Computed values

r²SCAN + T-matrix and Boltzmann transport gives Al substituting for Zn in ZnTe (charge state +1, free-carrier scattering neglected, defect concentration 1 × 10²⁰ cm⁻³) (remark: this method missed its lab check on dopants that give free carriers; the defect's scattering is probably a little low) a kL (T = 200 K) of 25.1 W/m·K, a kL (T = 400 K) of 11.8 W/m·K and a kL (T = 600 K) of 7.27 W/m·K.

r²SCAN + T-matrix and Boltzmann transport predicts that Pb substituting for Zn in ZnO (charge state 0, defect concentration 1×10²⁰ cm⁻³, orientational average) (remark: this method missed its lab check) has a kL (T = 200 K) of 34.0 W/m·K, a kL (T = 400 K) of 19.7 W/m·K and a kL (T = 600 K) of 13.5 W/m·K.

r²SCAN + T-matrix and Boltzmann transport gives Si on O's site in bixbyite In2O3 (Ia-3) (charge +4, Si relaxed off the site, like an interstitial beside a vacancy, no free-carrier scattering, 1e20 defects/cm³) (remark: this method missed its lab check on dopants that give free carriers; the defect's scattering is probably a little low) a kL (T = 200 K) of 8.50 W/m·K, a kL (T = 400 K) of 5.34 W/m·K and a kL (T = 600 K) of 4.15 W/m·K.

r²SCAN + T-matrix and Boltzmann transport gives K on C's site in 4H-SiC (P63mc) (4H polytype, hexagonal (h) C site, charge +1, 2 unpaired electrons, no free-carrier scattering, 1e20 defects/cm³, averaged over directions) (remark: this method missed its lab check on dopants that give free carriers; the defect's scattering is probably a little low; leaves out scattering by the defect's spin or reorientation) a kL (T = 200 K) of 284 W/m·K, a kL (T = 400 K) of 128 W/m·K and a kL (T = 600 K) of 88.1 W/m·K.

HSE06 (partly with r²SCAN force constants) + T-matrix and Boltzmann transport predicts that a substitutional S atom in Si (uncharged defects, concentration 1×10^20 cm^-3) (remark: the same calculation in r2SCAN missed its lab check; rough, as its electronic state depends on the k-points; the force constants are rough) has a kL (T = 200 K) of 82.6 W/m·K, a kL (T = 400 K) of 49.8 W/m·K and a kL (T = 600 K) of 36.8 W/m·K.

PBEsol (partly with r²SCAN force constants) + T-matrix and Boltzmann transport predicts that a C interstitial in β-Si₃N₄ (defects of charge -2 at 1×10²⁰ cm⁻³, no scattering by free electrons or holes, mean over crystal directions) (remark: the same calculation in r2SCAN missed its lab check on dopants that give free carriers; the defect's scattering is probably a little low; this method makes the pure crystal's conductivity far too high) has a kL (T = 200 K) of 101 W/m·K, a kL (T = 400 K) of 59.0 W/m·K and a kL (T = 600 K) of 42.7 W/m·K.

HSE06 (partly with r²SCAN force constants) + T-matrix and Boltzmann transport predicts that interstitial P in wurtzite GaN (P63mc) (neutral, 1 unpaired electron, 1e20 defects/cm³, averaged over directions) (remark: the same calculation in r2SCAN missed its lab check; leaves out scattering by the defect's spin or reorientation; from a small supercell, whose images affect the defect strongly) has a kL (T = 200 K) of 148 W/m·K, a kL (T = 400 K) of 81.0 W/m·K and a kL (T = 600 K) of 58.8 W/m·K.

r²SCAN + T-matrix and Boltzmann transport predicts that interstitial B in rutile GeO2 (P42/mnm) (charge +3, no free-carrier scattering, 1e20 defects/cm³, averaged over directions) (remark: this method missed its lab check on dopants that give free carriers; the defect's scattering is probably a little low) has a kL (T = 200 K) of 55.7 W/m·K, a kL (T = 400 K) of 28.1 W/m·K and a kL (T = 600 K) of 19.2 W/m·K.

r²SCAN + T-matrix and Boltzmann transport gives a Mg interstitial in zincblende BN (uncharged defects, concentration 1×10^20 cm^-3) (remark: this method missed its lab check) a kL (T = 200 K) of 422 W/m·K, a kL (T = 400 K) of 210 W/m·K and a kL (T = 600 K) of 182 W/m·K.

PBEsol (partly with r²SCAN force constants) + T-matrix and Boltzmann transport predicts that a H interstitial in AlSb (charge state +1, free-carrier scattering neglected, defect concentration 1 × 10²⁰ cm⁻³) (remark: the same calculation in r2SCAN missed its lab check on dopants that give free carriers; the defect's scattering is probably a little low; rough, as an atom is too loosely held to be harmonic) has a kL (T = 200 K) of 33.8 W/m·K, a kL (T = 400 K) of 18.4 W/m·K and a kL (T = 600 K) of 12.5 W/m·K.

PBEsol (partly with r²SCAN force constants) + T-matrix and Boltzmann transport predicts that a substitutional Zn atom in C (Fd-3m, cubic) (neutral charge state, spin moment 2 μB, defect density 1×10²⁰ cm⁻³) (remark: the same calculation in r2SCAN missed its lab check; leaves out scattering by the defect's spin or reorientation; rough, as its spin state depends on the k-points) has a kL (T = 200 K) of 240 W/m·K, a kL (T = 400 K) of 321 W/m·K and a kL (T = 600 K) of 324 W/m·K.

r²SCAN + T-matrix and Boltzmann transport predicts that a Fe interstitial in AlN (1×10²⁰ defects per cm³ in the +3 charge state, 1 unpaired spin each, without phonon-carrier scattering, isotropic average) (remark: this method missed its lab check on dopants that give free carriers; the defect's scattering is probably a little low; leaves out scattering by the defect's spin or reorientation) has a kL (T = 200 K) of 231 W/m·K, a kL (T = 400 K) of 118 W/m·K and a kL (T = 600 K) of 83.6 W/m·K.